DFT results

formula	space group	case	theory	CQ(¹¹B) [MHz]	Voronoi spin population of the atom [electrons]
h-BN	P63/mmc	vacancy of N next to interstitial H, at the measured lattice, charge -1, spin 1/2, about Cs symmetry, nucleus: B with 3 N at 1.44 to 1.47 Å, 2.67 Å from the atom with the most spin, mean of 2 alike	r²SCAN on HSE06 geometries	3.60	0.015